Computed values

Cs3As (No. 194) by r²SCAN+D4 → theoretical band-gap energy 0.00 eV